crystal & space group & system & lab value & method & remark & result \\
\hline
rhombohedral GaZr2(PO4)3 & R-3c, rhombohedral & - & - & r²SCAN & - & energy above the convex hull 44 meV per atom; cohesive energy 6.03 eV per atom; calculated density 3.35 g/cc \\
orthorhombic strontium lanthanum gallium oxide (Sr2LaGaO5) & Fmmm, orthorhombic & vacant O site, 8e site (0.25, 0.25, 0) & - & r²SCAN with HSE06 band edges & further charges may be stable & number of singly occupied orbitals in the +2 charge state 0.00; number of singly occupied orbitals in the +1 charge state 1; number of singly occupied orbitals in the 0 charge state 0.00 \\
Rh2O3(III)-type In2O3 (011) & - & half a layer of O termination above In (out of In2O), InO (out of In2O), half a layer of O and In, from the bulk band edges & In2O3 (Ia-3): electron affinity 4.5 eV & r²SCAN & - & CBM depth below vacuum 4.96 eV \\
trigonal lithium indium molybdenum oxide (LiInMo3O8) & P3m1, trigonal & substitutional N impurity at the O site, Wyckoff position 3d (0.5, 0.5, 0.32) & - & DD-RSH-CAM & - & (+/0) level relative to the valence band maximum 0.67 eV; (+/0) level's depth below the conduction band minimum 2.47 eV; (0/−) level relative to the valence band maximum 1.35 eV; (0/−) level's depth below the conduction band minimum 1.78 eV \\